Compound & Space group & Functional & Nearest-neighbour Hf–Pd distance [Å] & Nearest-neighbour Pd–In distance [Å] \\
\hline
Hf4Pd15In & P4/mmm & r2SCAN & 2.74 & 2.82 \\